Simulation summary

Compound  Space group  System  Theory  Result
Al₂MgSe₄  No. 166  atomically thin sheet, layer number N = 1  r²SCAN+D3(BJ)  hole effective mass (harmonic mean over directions) 0.582 m_0
ordered CdSe₀.₅Te₀.₅  No. 156  Zn dopant on a Cd site (next to 1 Se and 3 Te), 1 of 16 replaced  r2SCAN  substitution energy E_sub -0.08 eV
BiInRh  No. 216  -  SG4  density of states N(E) averaged over approximately E_F ± 0.2 eV 0.445 states/eV per atom; average band velocity magnitude at E_F 7.263 10⁵ m/s
Na₂H₄AlO₄Cl  No. 129  neutral vacancy on the Na sublattice, 48-atom simulation cell  PBEsol  net μ_spin per cell 1 μ_B; largest local spin magnetic moment μ_spin 0.061 μ_B